Simulation summary

crystal & case & method & remark & result \\
\hline
Si DB backed by three O atoms near the Si0.75Ge0.25(110)/SiO2 interface, Si0.75Ge0.25 strained to Si & 4.3 Å into the amorphous SiO2 from interface 2, total charge 0, reaction: Si• + H2O → Si-OH + H & LC-ωPBE & one path at one site in one model; an end point may not be fully relaxed; r2SCAN's zero-point terms may not suit the hybrids; not checked against measurements & energy of the transition state relative to the neutral dangling bond alone and H2O in the gas 0.51 eV \\
near-interface Ge dangling bond with three O back-bonds at GeO2/Ge(001) & 3.7 Å into the amorphous GeO2 from interface 2, total charge 0, reaction: Ge• + H2O → Ge-OH + H & RPBE & one path at one site in one model; the released atom ends up bonded, not free; not checked against measurements & energy of the transition state relative to the neutral dangling bond alone and H2O in the gas 2.11 eV; energy of the final state relative to the neutral dangling bond alone and H2O in the gas 0.55 eV \\
a Ga dangling bond (backed by three As) near the interface of HfO2 on GaAs(110) & 1.0 Å into the GaAs from interface 1, the upper (110) face of GaAs against HfO2, total charge 0, reaction: Ga• + H2O → Ga-OH + H & r2SCAN+rVV10 & one path at one site in one model; the released atom ends up bonded, not free; may include a change elsewhere in the stack; not checked against measurements & energy of the transition state relative to the neutral dangling bond alone and H2O in the gas 0.35 eV; energy of the final state relative to the neutral dangling bond alone and H2O in the gas -0.79 eV \\